Computed values

1. NbPd6Cu [Amm2], +1% biaxial strain in the (010) plane: PET-OMAD-S (machine-learned potential) volume 14.6 Å³/atom
2. Ta4RhFe3 [#123], +0.75% shear, axes [100] and [001]: CHGNet 0.3.0 (machine-learned potential) energy relative to the unstrained cell 0.042 meV/atom, shear stress 0.180 GPa
3. Nb4CoP [#124]: r2SCAN meta-GGA lattice constant a 6.116 Å, lattice constant c 4.995 Å, density 8.204 g/cm³, mean distance to the nearest neighbour 2.553 Å [experiment: a = 6.118, c = 4.996 Å (Nb4CoSi type, X-ray diffraction), density = 8.2 g/cm³ (Nb4CoSi type, X-ray density, X-ray diffraction)]
4. HfZr3O8 [I-42m], -0.75% biaxial strain in the (100) plane: r2SCAN meta-GGA volume 11.1 Å³/atom